Compound  Symmetry  System  Theory  Remark  Result
Ti₅Si₃  P6₃/mcm  one C atom captured by the Si monovacancy, C adjacent to 6 Ti  RPBE on rescaled r2SCAN geometries  not checked against measurements  binding energy Eb between the vacancy and the C interstitial (zero-point vibrations omitted, positive if binding is favourable) 0.24 eV; zero-point-corrected vacancy binding energy E_bind of interstitial C (ZPE from r2SCAN, positive when binding is favorable) 0.24 eV
amorphous indium-gallium oxide (1:2 In:Ga)  -  Ga atom (bonded to 5 O; 3.73 Å from the defect) at interstitial H (charge -1; as a hydroxyl; nearest metals Ga at 2.4 Å, In at 2.6 Å, Ga at 2.7 Å, Ga at 2.8 Å and Ga at 3.1 Å)  DFT (r2SCAN)  such values missed their lab check; a learned potential made the glass; metals trap two of the electrons, and in HSE06 such forms are almost never as stable as charge +1; includes a lasting rearrangement of the glass  quadrupole interaction constant C_Q of the ⁷¹Ga nucleus -7.5 MHz; asymmetry parameter of the nuclear quadrupole interaction 0.65
gas-phase dissociation Co(CO)2(NO)(PMe3)⁺ → Co(CO)2(PMe3)⁺ + NO  -  -  ωB97M-V//ωB97X-D3(BJ)  not checked against measurements; far from the other functionals; spin-contaminated  0 K dissociation energy 0.80 eV
antipolar orthorhombic (Pbca) ZrO2 with Ba on 3.12% of the cation sites and Mo on 3.12% of the cation sites  -  stress-free, one quasi-random Zr30BaMoO64 cell  DFT (r2SCAN)  not checked against measurements  smallest pseudocubic lattice constant 5.066 angstrom; intermediate pseudocubic lattice parameter 5.121 angstrom; longest pseudocubic axis 5.284 angstrom
surface-fluorinated α-Al₂O₃(0001), 15.3 F nm⁻²  -  ligand transfer F* + Al(CH3)3 → CH3* + AlF(CH3)2, which hands CH3 to a top Al atom (originally bonded to 3 O and 3 F; already with 1 CH3 in place of as many F), 1.37 nm² slab cell  r2SCAN+rVV10  this method missed its lab check on barriers; a surface atom is also pulled from its site; other bonds change too  activation barrier relative to the adsorbed state 2.10 eV; saddle-point energy relative to the separated reactants 1.64 eV; reverse reaction barrier with the products still adsorbed 1.36 eV
copper substituted for silicon at the (103)[010] symmetrical tilt grain boundary in C11b-structured WSi₂  -  A = 1.00 nm² per solute  DFT (r2SCAN)  not checked against measurements  Rice-Wang embrittlement energy per solute atom, signed negative for embrittlers and positive for cohesion enhancers, solute not redistributed after cleavage 0.95 eV; Δ(2γ_int), solute left at its as-cleaved site 0.15 J/m2; segregation energy at the free surface without solute redistribution after cleavage, zero at a substitutional site in bulk WSi₂ (negative = segregates) 0.06 eV
3C-SiC  F-43m  interstitial N, net spin 1 μB at charge +2 and 0 μB at charge +1  HISS  the spin is unsure; this method missed its lab check  (2+/+) double donor level above the valence band 0.56 eV; (2+/+) double donor level below the conduction band 2.19 eV
F at the interface of a Σ13 (431)[-111] symmetric tilt bicrystal of fcc Cu  -  sitting substitutionally on Cu positions, solute excess counted as 3.07 solute atoms per nm²  LAK + Landauer transport  the same calculation in r2SCAN missed its lab check on pure metals' clean boundaries; may not be converged  RA_doped − RA_clean 0.323 fΩ m²; resistance-area product 0.470 fΩ m²; average electron reflection coefficient 35.2 %; Landauer conductance per unit area 0.7482 ×10¹⁵ S/m²
the reaction Ni(CH2CHCH2)* → Ni(CH2CHCH)* + H* on Al/Ni-terminated NiAl(110) precovered with 6.4 Al(CH3) per nm²  -  0.94 nm² cell  r2SCAN+rVV10//rev-vdW-DF2  the same calculation in rev-vdW-DF2 missed its lab check on clean surfaces' barriers; the layer rearranges into a higher form than its reference, and a lower one may exist; it binds differently on the clean surface  change in transition-state energy from the clean surface, with both energies relative to the gas 0.16 eV
amorphous Si3N4 with 4.3 NH2 and 4.3 NH per nm²  -  etch step (*N)2SiF2 + HF(g) + HF(g) → (*N)SiF3 + *NH + HF(g) (HF breaking the Si-N back bond, with a second HF as the proton's relay; once the site has reacted with 1 HF), at the Si that starts bonded to F at 1.59, F at 1.61, N at 1.73 and N at 1.75 Å, whose 1.73 Å bond breaks, 1.16 nm² cell  r2SCAN+rVV10  not checked against measurements; its edge-sharing tetrahedra may be unusually reactive; one patch of a glass that a learned potential made; one site of one small amorphous model; the surface is metastable, as it has a lower form  reaction energy from separated reactants to separated products -0.26 eV; reaction energy before product desorption (relative to isolated reactants) -1.05 eV
α-quartz GeO₂  -  nearest-neighbor Hᵢ–N_O pair, charge +1, spin 1/2, about C1 symmetry, nucleus: O with 2 Ge at 1.74 to 1.75 Å, 3.16 Å from the atom with the most spin  r2SCAN on HSE06 geometries  in a test radical the isotropic part was over 25% off the all-electron value  ¹⁷O isotropic hyperfine coupling constant -2.09 MHz; anisotropic part b of the ¹⁷O hyperfine interaction (A∥ = a_iso + 2b) -3.08 MHz
slab of Ge(111) whose top-layer atoms are each capped with one H  -  etch step (*Ge)SiBr3 + HCl(g) → *GeH + SiBr3Cl(g) (HCl breaking the last Si-Ge back bond), A_cell = 1.25 nm²  r2SCAN+rVV10  this method missed its lab check on barriers  activation barrier relative to the adsorbed reactants 2.05 eV; saddle-point energy relative to the separated-reactant asymptote 1.84 eV; E(TS) − E(adsorbed products) 2.39 eV; overall Ea (max. rise from any state to a later one, incl. desorption) 2.05 eV
amorphous indium-gallium oxide (2:1 In:Ga)  -  In atom (bonded to 7 O; 3.79 Å from the defect) at an O vacancy holding two H (charge 0; as two H on metals; the missing O was bonded to 2 In and 2 Ga; nearest metals In at 1.9 Å, Ga at 2.1 Å, In at 2.1 Å, Ga at 2.9 Å and Ga at 3.4 Å)  DFT (r2SCAN)  such values missed their lab check, which had only other elements; a learned potential made the glass; includes a lasting rearrangement of the glass  ¹¹⁵In quadrupolar coupling constant C_Q -204 MHz; asymmetry parameter of the nuclear quadrupole interaction 0.28
zinc-blende GaAs  F-43m  nearest-neighbor V_As–Si_As pair, μ_tot(q = +2) = 0 μB, μ_tot(q = +1) = 1 μB  HISS  one charge is never the lowest (negative U); such values missed their lab check  reorganization energy in charge state +2, from the optimized geometry of charge state +1 0.59 eV; Huang–Rhys factor in charge state +2, starting from the geometry of charge state +1 43; effective mode energy in charge state +2, one-dimensional +2/+1 configuration coordinate 14 meV; reorganization energy in charge state +1, from the optimized geometry of charge state +2 0.34 eV; Huang–Rhys factor in charge state +1, starting from the geometry of charge state +2 27; effective mode energy in charge state +1, one-dimensional +2/+1 configuration coordinate 12 meV
interstitial F at the coincidence interface of C54 TiSi2(001) with N-terminated wurtzite AlN(000-1)  -  one solute per 0.79 nm² of interface, 4:9 surface-cell match, rotation angle 0.1°, AlN under 2.5% and 1.9% in-plane strain, a shortest, c longest  RPBE  not checked against measurements; an idealized interface, with no sites tried inside the AlN  minimum segregation energy over all sites, referenced to an interstitial site in bulk TiSi₂ (negative = attractive) -3.38 eV
near-interface O vacancy in Al₂SiO₅/GaN(0001)  -  5.0 Å into the amorphous Al2SiO5 from interface 1, the Ga face, (0001), of GaN against Al2SiO5, total charge 0, reaction: the O vacancy + H2 → 2 H on its cations  HISS  one path at one site in one model; may include a change elsewhere in the stack; not checked against measurements  forward activation energy 1.94 eV; reverse activation energy 2.67 eV; total-energy change from initial to final state -0.73 eV
BN  F-43m  point defect Siᵢ, 1E20 defects/cc, defect charge +2, free-carrier scattering off  HSE06 (partly with r2SCAN force constants) + T-matrix and Boltzmann transport  the same calculation in r2SCAN missed its lab check on dopants that give free carriers; the defect's scattering is probably a little low; from a small supercell, whose images affect the defect strongly  average rate of phonon scattering by defects at 3 THz from bond-stiffness changes alone 7.8 ns⁻¹; average rate of phonon scattering by defects at 4 THz from bond-stiffness changes alone 75 ns⁻¹; average rate of phonon scattering by defects at 6 THz from bond-stiffness changes alone 320 ns⁻¹; average rate of phonon scattering by defects at 8 THz from bond-stiffness changes alone 210 ns⁻¹; average rate of phonon scattering by defects at 12 THz from bond-stiffness changes alone 130 ns⁻¹; average rate of phonon scattering by defects at 16 THz from bond-stiffness changes alone 180 ns⁻¹
monoclinic ZrO2  P21/c  Se on O's site, on the O site with 3 Zr neighbours at a mean 2.09 Å, net spin 1 μB at charge +3 and 0 μB at charge +2  HISS + one-dimensional multiphonon theory with HSE06 coupling  it has rearranged away from the named sites; one charge is never the lowest (negative U); the host also self-traps holes; the repulsion is overstated; depends on where the coupling is taken; such values missed their lab check badly, and real capture can be far faster  direct non-radiative multiphonon capture cross-section for holes at 300 K, defect initially in charge state +2 2.7e-21 cm²
H₂O₂(ad) → 2 OH(ad) on Rh(111) (CO precoverage: 9.9 nm⁻²)  -  slab cell with a surface area of 1.01 nm²  harmonic transition-state theory on rev-vdW-DF2  this method missed its lab check on clean surfaces' barriers; any barrier to entering the layer is left out  log10 γ (reaction probability per gas-phase collision with the surface, no blocking by the layer, 300 °C) -0.3
amorphous InGaZnO4 of low density (5.53 g/cm³)  -  In atom (bonded to 6 O; 3.59 Å from the defect) at an O vacancy with one H 3.2 Å away (charge -1; as H on metal; the missing O was bonded to 3 In and 1 Ga; the metals nearest to the vacant site are Zn at 1.4 Å, In at 1.8 Å, In at 2.3 Å, Ga at 3.0 Å and Ga at 3.5 Å)  LAK on r2SCAN geometries  such values missed their lab check, which had only other elements; a learned potential made the glass; metals trap two of the electrons, and in HSE06 such forms are almost never as stable as charge +1; includes a lasting rearrangement of the glass  ¹¹⁵In quadrupolar coupling constant C_Q -123 MHz
aqueous cleavage of the Si-O bond of Si(CH=CH2)(CH3)2-OSiH3 (a cluster model of a silylated oxide or low-k film) by HF  -  3 additional explicit H₂O, etchant at 1 mol L⁻¹, associative reaction path  r2SCAN-D4/SMD//B3LYP-D4  this method missed its lab check; in ωB97M-V/SMD it lies below a neighboring minimum, so is no barrier from that side  Gibbs free energy of TS2 (Si–O bond cleavage with 2 H transfers) relative to the separated reactants at 25 °C 87.7 kJ/mol
the gas-phase protolysis Pt(CH3)Cp(OH)2 + H2O → PtCp(OH)3 + CH4  -  -  PBE0-D3(BJ)//ωB97X-D3(BJ)  the same calculation in ωB97M-V missed its lab check on activation energies  enthalpy of the singlet transition state relative to the separated reactants at 298 K 183.8 kJ/mol
product complex of the gas-phase reaction MoO2(acac)2 + Si(NH2)3 → MoO(acac)2 + Si(O)(NH2)3  -  doublet; second reactant: a molecular model of a K centre, which is a threefold Si with an unpaired electron; surface modeled: silicon nitride; acac: acetylacetonate  ωB97M-V//ωB97X-D3(BJ) (ωB97X-V for some structures)  not checked against measurements  relative enthalpy ΔH at 298 K (isolated reactants taken as zero) -380.4 kJ/mol
amorphous phase of In-Ga-Zn-O with 3:1:1 cation stoichiometry  -  O atom (bonded to 1 In, 1 Ga and 2 Zn; 3.27 Å from the defect) at an O vacancy with one H 2.2 Å away (charge -1; as H on metal; the missing O was bonded to 2 In and 1 Zn; the metals nearest to the vacant site are In at 1.6 Å, Zn at 1.7 Å, In at 2.4 Å, Ga at 3.3 Å and In at 3.5 Å)  DFT (r2SCAN)  such values missed their lab check; a learned potential made the glass; it may ionize in a larger cell; metals trap two of the electrons, and in HSE06 such forms are almost never as stable as charge +1  nuclear quadrupole coupling constant C_Q of ¹⁷O -1.71 MHz; asymmetry parameter of the nuclear quadrupole interaction 0.80